DFT results

| crystal | symmetry | case | functional | remark | eigenvalue of A(²⁹Si) closest to zero [MHz] | ²⁹Si principal hyperfine coupling constant (intermediate in magnitude) [MHz] | ²⁹Si A-tensor eigenvalue of greatest magnitude [MHz] |
|---|---|---|---|---|---|---|---|
| diamond cubic Si | Fd-3m | Cu on Si's site, charge -2, spin 1/2, about Cs symmetry, nucleus: Si with 4 Si at 2.36 to 2.37 Å, 2.37 Å from the atom with the most spin, mean of 2 alike | HSE06 hybrid DFT | the isotropic part lacks core polarization | -9.37 | -10.6 | -17.6 |